Computed values

We ran DFT (r2SCAN) on the H-doped Σ3 (111)[1-10] coherent twin grain boundary of fcc Cu (solute coverage 1.51 atoms/nm²) (remark: this method missed its lab check; the solute's site lies off the boundary plane) and found that its segregation energy from its most stable site in bulk Cu (negative if bound) (most stable site) is -0.01 eV.